Computed values

amorphous In-Zn oxide (In:Zn = 2:1), O atom (bonded to 2 In and 1 Zn; 2.75 Å from the defect) at interstitial H (charge -1; as H on metal; nearest metals Zn at 1.7 Å, In at 2.1 Å, In at 2.2 Å, In at 3.0 Å and In at 3.0 Å) | r²SCAN (remark: not checked against measurements; a learned potential made the glass; usually not the lowest form at this charge; without the cell's charged background, about 0.2 eV higher per unit of positive charge; with the core hole its sign may differ) | ΔE<sub>B</sub>(O 1s, initial state) with respect to the pristine-film O average: -0.30 eV | O 1s binding energy shift without final-state effects, relative to the same atom in the absence of the defect: -0.13 eV
amorphous gallium-zinc oxide (5:1 Ga:Zn), O atom (bonded to 2 Ga and 1 Zn; 2.95 Å from the defect) at interstitial H (charge -1; as H on metal; nearest metals Ga at 1.6 Å, Zn at 2.0 Å, Ga at 3.1 Å, Zn at 3.1 Å and Zn at 3.2 Å) | r²SCAN (remark: not checked against measurements; a learned potential made the glass; usually not the lowest form at this charge; includes a lasting rearrangement of the glass; without the cell's charged background, about 0.2 eV higher per unit of positive charge; with the core hole its sign may differ) | ΔE<sub>B</sub>(O 1s, initial state) with respect to the pristine-film O average: -0.43 eV | O 1s binding energy shift without final-state effects, relative to the same atom in the absence of the defect: -0.05 eV